## CH2CHNCCH2 on Co/Si-terminated CoSi2(110)
r2SCAN+rVV10//rev-vdW-DF2 results
remark: the same calculation in rev-vdW-DF2 missed its lab check; the surface itself rearranges
adsorption energy, with more negative values meaning stronger binding: -3.44 eV
E_f [CH4(g)/NH3(g)/H2(g) reference]: 4.44 eV